Simulation summary

We ran DFT (r2SCAN) on MoCrB2 (I-4m2) and found that its field gradient Vzz (Mo) is 1.69 ×10²¹ V/m², its field gradient's asymmetry (Mo) is 0.95, its quadrupole coupling size (Mo) is 0.900 MHz, its highest NQR line (Mo) is 0.240 MHz, its field gradient Vzz (Cr) is -2.65 ×10²¹ V/m² and its field gradient's asymmetry (Cr) is 0.50.
We ran DFT (r2SCAN) on the sodium calcium iridium oxide Na₂Ca₂IrO₆ (C2/m) and found that its energy above hull is 55 meV/atom, its cohesive energy is 4.75 eV/atom, its density is 4.46 g/cm³ and its formation energy with spin-orbit coupling is -1.988 eV/atom.